Task: estimate the r2SCAN+D3(BJ) result for PbHgTe$_2$ (lead mercury telluride) (space group R3m) (biaxial ε$_∥$ = +3.6%, (0001) plane).
Answer: reciprocal of the direction-averaged inverse hole effective mass 0.499 m0, strain energy 16.97 meV per atom and avg. in-plane stress (+ = tension) 1.926 GPa

Task: estimate the DFT-LDA result for CdI2-type I$_2$Mg (+2.4% biaxial strain parallel to (0001), zero out-of-plane strain).
Answer: reciprocal of the direction-averaged inverse hole effective mass 0.609 m0

Task: estimate the r2SCAN meta-GGA result for Ba$_2$SrTi$_3$O$_9$ (barium strontium titanium oxide) (space group Cmmm) (+2.4% strain along [100], no Poisson relaxation).
Answer: reciprocal of the direction-averaged inverse hole effective mass 1.219 m0, strain energy 6.986 meV per atom and σ (uniaxial, tension positive) 7.741 GPa

Task: estimate the GFN1-xTB (tight binding) result for 24R-CSi (space group R3m).
Answer: reciprocal of the direction-averaged inverse hole effective mass 0.917 m0
Experiment gives CSi (phase not stated) a hole mass of 1 m_e.

Task: estimate the PBE+D3(BJ) result for HfZrCl8 (space group P-1) (-3.6% biaxial strain in the (100) plane) (remark: doubtful).
Answer: reciprocal of the direction-averaged inverse hole effective mass 1.557 m0

Q: What does DFT (PBE) give for Li$_8$S$_3$Se (space group Pm$\bar{3}$m)?
A: The reciprocal of the direction-averaged inverse hole effective mass is 0.686 m0.

Task: estimate the rSCAN result for BaAlSiH (space group P3m1) (-1% biaxial strain in the (0001) plane).
Answer: reciprocal of the direction-averaged inverse hole effective mass 0.604 m0

Q: What does DFT (PBE) give for Li$_4$AgF$_5$ (lithium silver fluoride) (space group C2/m) (+1.5% biaxial strain parallel to (001), zero out-of-plane strain) (remark: doubtful)?
A: The reciprocal of the direction-averaged inverse hole effective mass is 8.486 m0.